Task: estimate the transition-state theory on optB88-vdW//r2SCAN+rVV10 result for the reaction [C6H6N]* + ZnEt2 → Et* + [C6H6N]ZnEt (ZnEt2 = diethylzinc) at a full inhibitor layer of aniline (bound by aniline + OH* → C6H6N* + H2O; 4.2 per nm²), less one molecule per cell, on a-HfO2 with an OH site density of 6.7 sites/nm² (A = 1.19 nm², P = 10 Pa) (remark: not checked against measurements; no saddle was found; one patch of a glass that a learned potential made; the products lie above the transition state; with estimated vibrations).
Answer: log10 of net reaction events per site per second at 150 °C, disregarding competing reactions -11.2, log10 of net reaction events per site per second at 250 °C, disregarding competing reactions -8.3 and log10 of net reaction events per site per second at 350 °C, disregarding competing reactions -6.3